DFT results

HCl adsorbed on GaN(0001), with H on three in four of the top Ga atoms, undissociated, 0.95 molecules/nm²
functional: r2SCAN+rVV10
remark: the slab has an unscreened polarization field; at best metastable, as a reacted form is lower in r2SCAN+rVV10
Bader charge on the adsorbate (net, positive for electron loss): -0.03 e
adsorption-induced change in vacuum level, ΔE_vac: 0.45 eV

reduced-density amorphous InGaZnO4 (ρ = 5.53 g cm⁻³), Zn atom (bonded to 4 O; 3.77 Å from the defect) at an O vacancy holding one H (charge -1; as H on metal; the missing O was bonded to 3 In and 1 Zn; nearest metals In at 1.7 Å, Zn at 2.0 Å, In at 2.5 Å, In at 2.7 Å and In at 2.8 Å)
functional: LAK on r2SCAN geometries
remark: such values missed their lab check; a learned potential made the glass; it may ionize in a larger cell; metals trap two of the electrons, and in HSE06 such forms are almost never as stable as charge +1; the sign means little, as η is near 1
QCC C_Q for Zn-67: -21.2 MHz

α-cristobalite SiO2(101) with an F coverage of 4.9 nm⁻², reaction Si* + F* + Hhfac(g) → Si(hfac)* + HF(g) at a top Si atom (originally bonded to 3 O and 1 F), surface unit cell of 1.63 nm²
functional: rev-vdW-DF2//r2SCAN+rVV10
remark: not checked against measurements
energy change on ligand uptake: 0.71 eV

zinc-blende Si0.5Ge0.5, F at an interstitial site, ordered alloy, total magnetic moment 0 μB for q = +1 and 1 μB for q = 0
functional: HSE06
remark: the same atoms are lower as another defect; one charge is never the lowest (negative U); from an extrapolated curve; such values missed their lab check
ΔE_rel at q = 0, initial geometry q = +1: 0.21 eV
Huang-Rhys parameter for charge state 0, from the relaxed geometry of charge state +1: 14

hexagonal MoP (molybdenum phosphide) in P-6m2, No. 187, substrate-free layer, 0.65 nm thick, parallel to the (11-20) plane, thickness 4 ML, temperature 300 K, current direction [1-100]
functional: RPBE on rescaled r2SCAN geometries
remark: not checked against measurements
ballistic conductance per width G/W at -0.2 eV relative to the Fermi level: 5.20 G₀/nm
ballistic conductance per width G/W at -0.1 eV relative to the Fermi level: 3.52 G₀/nm
ballistic conductance per width G/W at +0.1 eV relative to the Fermi level: 3.24 G₀/nm
ballistic conductance per width G/W at +0.2 eV relative to the Fermi level: 4.06 G₀/nm

clean Mo(110) surface, MoCl5 adsorbed on a full inhibitor layer of butanethiol (bound by BuSH → C4H9S* + ½ H2; 5.9 per nm²), less one molecule per cell,, 1.54 nm² surface unit cell
functional: optB88-vdW//r2SCAN+rVV10
remark: not checked against measurements; it binds more strongly between the inhibitors; the adsorbed precursor is ionized, so this holds only at about one per cell
energy of molecular adsorption, with negative values meaning bound: -1.92 eV

aqueous-phase scission of the indium–nitrogen bond in In(OH)2(H2O)-NHIn(OH)2(H2O) (a molecular model for InN) by HCl, reactants plus 3 explicit H2O, preformed etchant complex conc. 1 M, incoming group attaches to the metal first
functional: PBE0-D3(BJ)/SMD//B3LYP-D4
remark: this method missed its lab check; no saddle was found, so a constrained structure stands in for it; includes the metal's uptake of water; the metal may hold too few waters; forms with a further bridge, which can be much lower, were left out
activation free energy from the separated reactants to the first transition state (In–Cl bond formation) at 25 °C: -56.9 kJ/mol

alpha-Al2O3 in R-3c, Mg on Al's site next to interstitial H, charge +2, C1 symmetry, local vibrational mode: the highest of 3, mainly a stretch of O-H
functional: r2SCAN
remark: rough, as the stretch pulls hard on its neighbours
harmonic frequency shift on replacing the defect's hydrogen with deuterium: -848.0 cm^-1
ratio of harmonic wavenumbers before and after replacing the H atom in the defect with deuterium: 1.371
harmonic wavenumber shift Δν for ¹⁸O-for-¹⁶O substitution at one oxygen atom 1.00 Å from the defect's hydrogen: -10.5 cm^-1

Si2N2O in Cmc21, N on O's site next to a vacancy of O, charge 0, spin 1/2, about Cs symmetry, nucleus: Si with 1 O at 1.62 Å and 3 N at 1.72 to 1.73 Å, 3.85 Å from the atom with the most spin, mean of 2 alike
functional: HSE06
site spin magnetisation (Voronoi-cell integration): 0.000 electrons

aminated m-HfO2(001) with 3.8 bridging NH2/nm² and 3.8 bridging OH/nm², Cl atom (in ClMoO2; bonded to Mo; accepting an H bond from N) of the adsorbed product of the step N-H* + MoO2Cl2 → N-MoO2Cl* + HCl, at a coverage of 0.95/nm²
functional: HSE06 ΔSCF on r2SCAN+rVV10 geometries
remark: not checked against measurements; the surface is metastable, as it has a lower form; the product may have lower forms
ΔBE(Cl 2p3/2) vs. Cl bonded to Mo in MoO2Cl2(g): -3.60 eV

an adlayer of PF3 on Al/Ni-terminated NiAl(110), 0.94 nm² cell
functional: rev-vdW-DF2
remark: not checked against measurements
average adsorption energy per adsorbate at a coverage of 1.1 nm⁻² (negative if bound): -1.03 eV
average adsorption energy per adsorbate at a coverage of 2.1 nm⁻² (negative if bound): -1.04 eV
average adsorption energy per adsorbate at a coverage of 3.2 nm⁻² (negative if bound): -1.04 eV
average adsorption energy per adsorbate at a coverage of 4.3 nm⁻² (negative if bound): -1.04 eV
average adsorption energy per adsorbate at a coverage of 5.3 nm⁻² (negative if bound): -0.81 eV

bare Ru(0001) versus α-cristobalite SiO2(101) with 4.9 single silanols per nm², initial uptake of RuO4 with no inhibitor, gas-phase precursor at a pressure of 10 Pa
functional: transition-state theory on optB88-vdW//r2SCAN+rVV10 (no better than guessing on published processes)
remark: r2SCAN+rVV10 missed its lab check on sticking probabilities; first steps on ideal surfaces, not a film's selectivity; the limits are for a further step that takes 1 s or no time; this approach missed its lab check on selectivity; uptake on Ru(0001) may be too high
lower limit of log10 of the uptake rate on Ru(0001) over that on hydroxylated cristobalite (150 °C): 12.8
lower limit of log10 of the uptake rate on Ru(0001) over that on hydroxylated cristobalite (250 °C): 11.0
lower limit of log10 of the uptake rate on Ru(0001) over that on hydroxylated cristobalite (350 °C): 9.7
upper limit of log10 of the uptake rate on Ru(0001) over that on hydroxylated cristobalite (150 °C): 23.3
upper limit of log10 of the uptake rate on Ru(0001) over that on hydroxylated cristobalite (250 °C): 22.0
upper limit of log10 of the uptake rate on Ru(0001) over that on hydroxylated cristobalite (350 °C): 21.1

dimerized Si(100) (2×1) fully covered by NH2/H pairs, one per dimer, with the NH2 groups in line along one side of the row, surface N atom (bonded to 2 H and Si, and to Hf of the adsorbate; 0.1 Å below the adsorbate-free surface's top heavy atom) beside the adsorbed product of the step N-H* + Hf(NEtMe)4 → N-Hf(NEtMe)3* + HNEtMe, at a coverage of 0.85/nm²
functional: PBEsol ΔSCF on r2SCAN+rVV10 geometries
remark: its lab check passed, but had no case like this; the product may have lower forms
N 1s binding energy (referenced to the vacuum level of the adsorbate-free surface, calibrated to one measured line): 402.94 eV

interstitial O at the coincidence interface of NiAl(110) with Ru(0001), most stable interstitial site, one solute atom per 0.93 nm², matched at 8:15 surface cells, rotated by 30°, Ru strained by -0.2% and -2.2%
functional: r2SCAN
remark: not checked against measurements; an idealized interface, with no sites tried inside the Ru
segregation energy relative to an interstitial site in bulk NiAl (negative = favourable): -0.72 eV

β-Si3N4(0001) (6.0 NH2/nm², 6.0 NH/nm²), surface N atom (bonded to 2 H and Si, and to Hf of the adsorbate; 0.1 Å above the adsorbate-free surface's top heavy atom; one of 3 alike) beside the adsorbed product of the step Hf-N-H* + Ti(NMe2)4 → Hf-N-Ti(NMe2)3* + HNMe2 (earlier: HfCl4 binds at N-H and loses Cl as HCl, then NH3 replaces the grafted group's Cl with NH2, releasing HCl (three times)), at a coverage of 0.67/nm²
functional: r2SCAN ΔSCF on r2SCAN+rVV10 geometries
remark: its lab check passed, but had no case like this; the product may have lower forms
N 1s binding energy (referenced to the vacuum level of the adsorbate-free surface, calibrated to one measured line): 402.20 eV
N 1s chemical shift referenced to the substrate's own N 1s line: 1.78 eV
initial-state contribution to the N 1s core-level shift relative to the substrate peak: 1.06 eV
final-state (screening) contribution to the N 1s binding energy shift from the substrate line: 0.72 eV

the reaction SiClN(CH3)2* → N(CH3)2* + SiCl* on Si-terminated IrSi(011) (axes b < a < c)
functional: rev-vdW-DF2
remark: not checked against measurements
reaction energy with each species adsorbed separately: 0.70 eV

diamond (carbon), substitutional N dopant
functional: HSE06
shortest N–C separation, defect charge 0: 1.47 angstrom
N off-site displacement, q = 0: 0.23 angstrom
shortest N–C separation, defect charge -1: 1.43 angstrom
N off-site displacement, q = -1: 0.36 angstrom

amorphous multicomponent oxide with In, Ga and Zn cations in a mole ratio of 3:1:1, Ga atom (bonded to 4 O; 3.12 Å from the defect) at interstitial H (charge +1; as a hydroxyl; nearest metals In at 2.6 Å, In at 2.7 Å, In at 2.8 Å, Ga at 2.8 Å and In at 3.0 Å)
functional: HSE06 on r2SCAN geometries
remark: such values missed their lab check; a learned potential made the glass
C_Q (e²qQ/h) of ⁷¹Ga: 11.1 MHz

TS for gas-phase activation of H2 by PtCl2(CO)2 via oxidative addition to form PtH2Cl2(CO)2, reaction path with spin multiplicity 1
functional: ωB97X-D3(BJ)
breaking H–H bond length: 0.99 angstrom
Mayer bond order (MBO) of the H–H bond being broken: 0.53
d(Pt–H) of the forming bond: 1.68 angstrom
Mayer bond order of the incipient Pt···H bond: 0.44

Ir in Fm-3m, randomly placed Si atoms on Ir sites, 2.9 per 100 lattice sites
functional: PBEsol
DOS at E_F: 0.87 states/(eV atom)

clean (10-10) facet of AlN, ordered monolayer of the thiol C18H38S (R-SH → RS* + H*, R = octadecyl, H* on a surface anion), surface density 4.32 molecules per nm², 2 in each cell
functional: r2SCAN+rVV10 on rev-vdW-DF2 geometries
remark: this kind of calculation missed its lab check; such changes were mostly too negative
coating-induced vacuum level shift without band bending: -0.45 eV

Al(C2H5)2* → Al(C2H5)* + C2H5* on Al-terminated θ-CuAl2(001)
functional: optB88-vdW//rev-vdW-DF2
remark: this method puts whole depositions too far uphill
reaction energy with each species adsorbed separately: -0.22 eV

aqueous equilibrium [Ce(H2O)9]⁴⁺ + C2H4NO2⁻ ⇌ [Ce(C2H5NO2)(OH)(H2O)5]³⁺ + 3 H2O, ligand, in any protonation state: glycinate
functional: ωB97M-V/C-PCM//B3LYP-D4 with no outer waters
remark: the same calculation in ωB97M-V/SMD missed its lab check
lg K for complex formation at 25 °C: 42.3

wurtzite GaN co-doped with Zn (8.33% of cation sites) and Si (8.33% of cation sites), (0001) film, ε_xx = ε_yy = +2%, single SQS cell (Ga40Zn4Si4N48), single ferroelectric domain
functional: r2SCAN+rVV10
remark: not checked against measurements
elastic modulus C11: 323 GPa
elastic modulus C12: 105 GPa
elastic modulus C13: 92 GPa
elastic modulus C33: 354 GPa
elastic modulus C44: 98 GPa

hydrogenated amorphous silicon carbonitride (a-SiCN:H, 39 at.% H, Si36N22C28H54 cell), one He atom, one cell's bottleneck, 13 Si/10 C/3 N ring, center 1.98 Å from nearest pristine-glass atom, min. contact 2.04 Å (He–H)
functional: rev-vdW-DF2 on r2SCAN+rVV10 geometries
remark: not checked against measurements; the glass is a bond-switching model
permeation energy barrier ΔE_perm (top of the easiest pathway through the glass, with the free gas as zero): 0.16 eV
energy barrier for diffusion along the easiest path through the glass (highest point minus lowest-energy site): 0.21 eV

amorphous In-Ga-Zn oxide (In:Ga:Zn = 4:1:1), In atom (neighbours O at 2.11, 2.13, 2.15, 2.22 and 2.27 Å; H at 1.82 Å; nearest metal Zn at 3.17 Å; 1.82 Å from the defect) at interstitial H (charge -1; as H on metal; nearest metals In at 1.8 Å, In at 2.1 Å, Zn at 2.2 Å, Zn at 2.8 Å and Ga at 3.0 Å)
functional: LAK on r2SCAN geometries
remark: such values missed their lab check, which had only other elements; a learned potential made the glass; the structure isn't a minimum in HSE06; usually not the lowest form at this charge
¹¹⁵In quadrupolar coupling constant C_Q: 216 MHz
electric field gradient asymmetry parameter: 0.47

ZrO2 glass, reaction Zr-O + HCl → Zr-Cl + H-O of one molecule with one Zr-O bond, at one 1.94 Å bond picked for a low transition state and for a low product, with the attacked Zr bonded to 6 O, and the leaving O to 2 Zr at an angle of 150° to the bond, in the product
functional: r2SCAN+rVV10
remark: a learned potential made the glass; other bonds change too; the molecule falls apart with no barrier
distance between the attacked Zr and the leaving O: 3.92 angstrom
Zr–Cl_mol distance at the attacked Zr: 2.59 angstrom
distance between the attacking molecule's chlorine and the transferring hydrogen: 2.01 angstrom
separation between the departing oxygen and the hydrogen being transferred: 0.98 angstrom

Pca2₁ Hf0.5Zr0.5O2 with 6.25% Ti on the cation sites, film orientation (111), +1% biaxial strain, Hf15Zr15Ti2O64 simulation cell, one quasi-random structure
functional: r2SCAN+rVV10
volume per cation: 33.62 Å³
average polar anion displacement relative to the fluorite structure: 0.266 angstrom
in-plane film stress, averaged over the two in-plane directions (tensile > 0): 3.0 GPa

tetragonal TaGa3 in I4/mmm, No. 139, r2SCAN-relaxed structure
functional: r2SCAN+SOC + Boltzmann transport with a constant mean free path
remark: the same calculation in r2SCAN missed its lab check; the mean Hall coefficient's sign depends on the scattering that is assumed
low-field ordinary Hall constant at 295 K for a field applied along the a direction (positive if hole-like): -34.6 ×10⁻¹⁰ m³/C
low-field ordinary Hall coeff. (295 K, B ∥ c, n-type negative): 14.3 ×10⁻¹⁰ m³/C
ordinary Hall coefficient R_0 in the weak-field limit at 295 K, averaged over directions (negative for electron-like carriers): -18.3 ×10⁻¹⁰ m³/C

interstitial O solute at the asymmetric 52.2° Σ75 (3 -4 0)/(2 -11 10) boundary in fcc Cu, MLIP stability rank 2/96 (rank 1 most stable), solute coverage 1.04 atoms/nm²
functional: PBEsol
remark: not checked against measurements
segregation energy vs. lowest-energy bulk site in Cu (E_seg < 0: bound): -1.19 eV

iPrOH adsorbed on bare Ge(100), with buckled dimers (p(2×2)), undissociated, 0.78 molecules/nm²
functional: r2SCAN+rVV10
distortion energy of the surface on adsorption: 0.09 eV
molecular deformation energy on adsorption: 0.07 eV
ΔE_int of the deformed adsorbate and slab: -1.22 eV
nonlocal correlation contribution to the adsorption energy (dispersion): -0.31 eV

gas-phase abstraction Ir(MeCp)(chd) + O → Ir(cyclo[C(CH2)CHCHCHCH])(chd) + OH, chd: 1,3-cyclohexadiene
functional: ωB97X-D3(BJ)
Hirshfeld atomic charge of iridium in product 1: 0.16 e
O-H distance (new bond, second product): 0.98 angstrom
O–H Mayer bond order in the second product (new bond): 0.99
O Hirshfeld charge (product 2): -0.17 e